Computed values

Q: What does r2SCAN meta-GGA give for zincblende aluminum nitride (applied [110]–[001] shear of +3%)?
A: The hole mass (harmonic mean over directions) is 0.719 m_e, the energy relative to the unstrained cell is 5.742 meV/atom and the shear stress is 5.957 GPa.

Task: estimate the rVV10 result for C6H6In2Br2Se4 (space group P-1, No. 2) (under 1 GPa) (remark: doubtful).
Answer: hole mass (harmonic mean over directions) 1.762 m_e

Q: What does r2SCAN+rVV10 give for H4MnAs3NS6 (space group R3, No. 146)?
A: The hole mass (harmonic mean over directions) is 1.773 m_e and the largest spin moment on one atom is 4.419 μB.

Task: estimate the r2SCAN+D3(BJ) result for CCl3F3Si (space group C2/m, No. 12) (remark: doubtful).
Answer: hole mass (harmonic mean over directions) 2.677 m_e